First-principles data

## C10H12CdN4O4 (space group P-1)
r2SCAN+rVV10 shifted to the HSE06 gap results
index of refraction at 47° to the b-axis for a wavelength of 589 nm: 1.52
589 nm refractive index along an indicatrix axis inclined at 34° to a: 1.76
n at 589 nm along the indicatrix axis 32° from the crystallographic c axis: 1.80

## C13H14N2O (space group P-1)
r2SCAN+rVV10 shifted to the HSE06 gap results
n at 589 nm along the indicatrix axis 38° from the crystallographic c axis: 1.56
589 nm refractive index along an indicatrix axis inclined at 32° to a: 1.93
index of refraction at 30° to the b-axis for a wavelength of 589 nm: 2.73